Calculated properties

Calculations on MgCu2SiSeTe3 in Cm with HSE06 yield a calculated smallest valence-to-conduction band gap at the same k-point of 1.652 eV and a direction-averaged hole mass mh (harmonic mean) of 0.333 mₑ.

With HSE06, we obtain for Al1 Bi1 Se2 in C2/c (at the lattice parameters of AlBiS₂) an average DOS within approximately ±0.4 eV of the Fermi level of 0.103 states/eV per atom.

With r2SCAN, we obtain for Se1 Zr1 in Pnma (at the lattice parameters of TiSe) a mean nearest-neighbour distance of 2.587 Å and an average of the 8 shortest interatomic distances from the Zr site of 2.737 Å.

Calculations on NiAs-type SnCu (biaxial ε∥ = +2%, (0001) plane) with r2SCAN (remark: without LO-TO splitting) yield a maximum zone-center phonon frequency (no LO-TO splitting) of 237 cm⁻¹.